According to GFN1-xTB (tight binding), Ti3SeS2 (No. 187) ([0001] axis strained by +1%, remaining dimensions unchanged) has an average DOS within approximately ±0.2 eV of the Fermi level of 2.577 states/eV per atom, an energy relative to the unstrained structure of 1.341 meV per atom and an axial stress under uniaxial loading (tensile positive) of 1.758 GPa. According to DFT (PBE), TiTa (No. 164) has an average DOS within approximately ±0.2 eV of the Fermi level of 1.462 states/eV per atom and a Fermi-surface average of v_F of 2.906 10⁵ m/s. At the r2SCAN meta-GGA level, ZrN (P63/mmc) (+1% uniaxial strain along [0001], other dimensions held) shows an average DOS within approximately ±0.2 eV of the Fermi level of 0.331 states/eV per atom, a Fermi-surface average of v_F of 4.906 10⁵ m/s, an energy relative to the unstrained structure of 2.053 meV per atom and an axial stress under uniaxial loading (tensile positive) of 5.386 GPa. According to DFT (PBEsol), Ta2Si (I4/mcm) (+3% biaxial strain in the (100) plane) has an average DOS within approximately ±0.2 eV of the Fermi level of 0.534 states/eV per atom, an energy relative to the unstrained structure of 29.03 meV per atom and an average in-plane stress (σ_xx + σ_yy)/2 (tensile > 0) of 9.684 GPa.